crystal  symmetry  system  functional  result
C$_{2}$HfN$_{2}$Zr$_{3}$  Pmm2, orthorhombic  point defect Nb$_{\mathrm{Zr}}$ (site 3 of 3), site fraction 1/12  r2SCAN  lattice constant a 3.272 Å; lattice constant b 4.601 Å; lattice constant c 6.557 Å; mean distance from the doped site to its 6 nearest neighbours 2.307 Å; change in volume per atom -0.811 %
SSbSc$_{2}$  R3m, rhombohedral  -  r2SCAN+SOC  theoretical band gap 0.00 eV